Cu4O9P2 in P-1, #2 by r2SCAN+U => shortest P–O bond length 1.52 Å, shortest Cu–O bond length 1.90 Å
MgIn11 in P4/mmm by r2SCAN => CIE 1976 lightness 96, CIELAB red-green coordinate a* 0.00, b* (CIELAB color) 0.00, chroma in the CIE L*a*b* colour space 0.00
La3Cu4Ge4 in Immm by r2SCAN => shortest Cu–Ge bond length 2.39 Å, shortest La–Cu bond length 3.17 Å
Nb4C2SbS in P-6m2, #187 by r2SCAN => Im ε_inter at ħω = 0.5 eV 75, Im ε_inter at ħω = 0.75 eV 53, Im ε_inter at ħω = 1 eV 49, Im ε_inter at ħω = 1.25 eV 37, Im ε_inter at ħω = 1.5 eV 35, Im ε_inter at ħω = 2 eV 19